Simulation summary

TASK predicts that interstitial H near the interface of Al2O3 on As-terminated In0.5Ga0.5As(001) (5.0 Å into the amorphous Al2O3 from interface 1, the upper As-terminated (001) face of In0.5Ga0.5As against Al2O3, bonded to 1 O at charge +1, bonded to 2 Al at charge -1) (remark: one site in one model; one charge is only metastable; its depth differs with its charge; the same calculation in HSE06 missed its lab check) has an ε(+1/-1) − E_VBM, In0.5Ga0.5As of -0.56 eV.